First-principles data

La3ZnN (space group R-3c, no. 167); r2SCAN+rVV10; CIE 1976 lightness: 79; CIE a*: -4; color parameter b*: 3; CIELAB chroma C*: 5
La3Ag2Au (space group Cmmm); r2SCAN; CIE 1976 lightness: 80; CIE a*: -8; color parameter b*: 9; CIELAB chroma C*: 12
Zr2ZnIn3 (space group Cmmm, no. 65); r2SCAN; CIE 1976 lightness: 76; CIE a*: -1; color parameter b*: -1; CIELAB chroma C*: 1
LaCu2Sb2O4Se2 (space group I4/mmm, no. 139); r2SCAN+rVV10; CIE 1976 lightness: 56; CIE a*: -4; color parameter b*: 1; CIELAB chroma C*: 4
BaAg5Sn2 (space group Immm, no. 71); r2SCAN; CIE 1976 lightness: 81; CIE a*: 0.00; color parameter b*: 12; CIELAB chroma C*: 12
La2Y4Sb3N2 (space group I4/mmm, no. 139); r2SCAN+rVV10; CIE 1976 lightness: 62; CIE a*: 0.00; color parameter b*: 0.00; CIELAB chroma C*: 0.00
TaMoRhPt (space group Pmmm); r2SCAN; CIE 1976 lightness: 83; CIE a*: -3; color parameter b*: 1; CIELAB chroma C*: 3
Co2Ni3 (space group R-3m, no. 166); r2SCAN; CIE 1976 lightness: 84; CIE a*: 2; color parameter b*: -1; CIELAB chroma C*: 2